Calculated properties

[PBEsol + transition-state theory with r2SCAN vibrations] ScSi (Cmcm), 0.2 at.% excess Sc (remark: the same calculation in r2SCAN missed its lab check on diffusion in compounds; a lower path may exist): E_a of the formula-unit net-transport diffusivity (not tracer) at 300 °C, ∥ b = 4.62 eV, log10 of the mass-transport (not tracer) diffusion coefficient of whole formula units in cm²/s at 100 °C along the b axis = -63.0, log10 of the mass-transport (not tracer) diffusion coefficient of whole formula units in cm²/s at 300 °C along the b axis = -41.2, log10 of the mass-transport (not tracer) diffusion coefficient of whole formula units in cm²/s at 400 °C along the b axis = -35.2
[r2SCAN + transition-state theory with r2SCAN vibrations] Os2Al3 (I4/mmm, tetragonal), 0.2 at.% excess Os (remark: this method missed its lab check on diffusion in compounds; uses lower magnetic states in which it wasn't relaxed; a lower path may exist): local Arrhenius slope −k_B ∂ln D/∂(1/T) at 300 °C for net-transport, non-tracer D of whole formula units within the basal plane = 3.04 eV, log10 of the mass-transport (not tracer) diffusion coefficient of whole formula units in cm²/s at 100 °C in the basal plane = -44.6, log10 of the mass-transport (not tracer) diffusion coefficient of whole formula units in cm²/s at 300 °C in the basal plane = -30.3, log10 of the mass-transport (not tracer) diffusion coefficient of whole formula units in cm²/s at 400 °C in the basal plane = -26.4, in-plane (basal) D_0 of the net-transport diffusivity of complete formula units, not tracer = 0.0003 cm²/s, ΔV* of the net-transport diffusivity of whole formula units (not tracer), in the basal plane = 0.49 atomic volumes
[RPBE + transition-state theory with r2SCAN vibrations] Al2La (Fd-3m, cubic), 0.2 at.% excess Al (remark: the same calculation in r2SCAN missed its lab check on diffusion in compounds; a lower path may exist): local Arrhenius slope −k_B ∂ln D/∂(1/T) at 300 °C for net-transport, non-tracer D of whole formula units = 1.53 eV, log10[D_f.u. (cm² s⁻¹)] for net mass transport of complete formula units, not tracer diffusion, at 100 °C = -27.6, log10[D_f.u. (cm² s⁻¹)] for net mass transport of complete formula units, not tracer diffusion, at 300 °C = -20.3, log10[D_f.u. (cm² s⁻¹)] for net mass transport of complete formula units, not tracer diffusion, at 400 °C = -18.3
[RPBE + transition-state theory with r2SCAN vibrations] nickel monosilicide (Pnma, orthorhombic), 0.2 at.% excess Si (remark: the same calculation in r2SCAN missed its lab check on diffusion in compounds; a lower path may exist): E_a(D_f.u., ∥ c, 300 °C) for net transport of whole formula units, non-tracer = 2.49 eV, log10[D_f.u. (cm² s⁻¹)] for net mass transport, not tracer diffusion, at 100 °C, ∥ c = -34.5, log10[D_f.u. (cm² s⁻¹)] for net mass transport, not tracer diffusion, at 300 °C, ∥ c = -22.9, log10[D_f.u. (cm² s⁻¹)] for net mass transport, not tracer diffusion, at 400 °C, ∥ c = -19.6
[r2SCAN + transition-state theory with r2SCAN vibrations] CaSi2 (R-3m), stoichiometric crystal (remark: this method missed its lab check on diffusion in compounds; a lower path may exist): local Arrhenius slope −k_B ∂ln D/∂(1/T) at 300 °C for net-transport, non-tracer D of whole formula units within the basal plane = 2.21 eV, log10 of the mass-transport (not tracer) diffusion coefficient of whole formula units in cm²/s at 100 °C in the basal plane = -29.8, log10 of the mass-transport (not tracer) diffusion coefficient of whole formula units in cm²/s at 300 °C in the basal plane = -19.4, log10 of the mass-transport (not tracer) diffusion coefficient of whole formula units in cm²/s at 400 °C in the basal plane = -16.5, in-plane (basal) D_0 of the net-transport diffusivity of complete formula units, not tracer = 1 cm²/s, ΔV* of the net-transport diffusivity of whole formula units (not tracer), in the basal plane = 0.88 atomic volumes
[PBEsol + transition-state theory with r2SCAN vibrations] palladium monosilicide (Pnma, orthorhombic), stoichiometric crystal (remark: the same calculation in r2SCAN missed its lab check on diffusion in compounds; a lower path may exist): E_a(D_f.u., ∥ c, 300 °C) for net transport of whole formula units, non-tracer = 2.60 eV, log10[D_f.u. (cm² s⁻¹)] for net mass transport, not tracer diffusion, at 100 °C, ∥ c = -36.7, log10[D_f.u. (cm² s⁻¹)] for net mass transport, not tracer diffusion, at 300 °C, ∥ c = -24.4, log10[D_f.u. (cm² s⁻¹)] for net mass transport, not tracer diffusion, at 400 °C, ∥ c = -21.0
[RPBE + transition-state theory with r2SCAN vibrations] Rh2Si (Pnma, orthorhombic), 0.2 at.% excess Rh (remark: the same calculation in r2SCAN missed its lab check on diffusion in compounds; a lower path may exist): E_a(D_f.u., ∥ c, 300 °C) for net transport of whole formula units, non-tracer = 3.09 eV, log10[D_f.u. (cm² s⁻¹)] for net mass transport, not tracer diffusion, at 100 °C, ∥ c = -43.6, log10[D_f.u. (cm² s⁻¹)] for net mass transport, not tracer diffusion, at 300 °C, ∥ c = -29.2, log10[D_f.u. (cm² s⁻¹)] for net mass transport, not tracer diffusion, at 400 °C, ∥ c = -25.1
[PBEsol + transition-state theory with r2SCAN vibrations] Zr4Al3 (P6/mmm, hexagonal), 0.2 at.% excess Zr (remark: the same calculation in r2SCAN missed its lab check on diffusion in compounds; leaves out a mechanism that could be faster; a lower path may exist): local Arrhenius slope −k_B ∂ln D/∂(1/T) at 300 °C for net-transport, non-tracer D of whole formula units within the basal plane = 2.34 eV, log10 of the mass-transport (not tracer) diffusion coefficient of whole formula units in cm²/s at 100 °C in the basal plane = -37.4, log10 of the mass-transport (not tracer) diffusion coefficient of whole formula units in cm²/s at 300 °C in the basal plane = -26.4, log10 of the mass-transport (not tracer) diffusion coefficient of whole formula units in cm²/s at 400 °C in the basal plane = -23.3